adsorbate-free W(110), reacted SiH2I2 (split into SiH2 (on W) and 2 × I (on W)), areal coverage of 0.88 per square nanometer by r2SCAN on r2SCAN+rVV10 geometries (remark: other products may be lower) => work function (WF) of the surface with the adsorbed species 4.18 eV
SiH<sub>2</sub>Cl<sub>2</sub> adsorbed on the clean β-Ga<sub>2</sub>O<sub>3</sub>(010) surface, coverage 0.73 per nm², reacted: split into SiH2 (on O) and 2 × Cl (on Ga), 2 Si-Cl bonds opened by ωB97M-V//r2SCAN+rVV10 (remark: not checked against measurements; the surface is metastable, as it has a lower form; other products may be lower) => reactive adsorption energy relative to the gas-phase molecule (negative = exothermic) -4.17 eV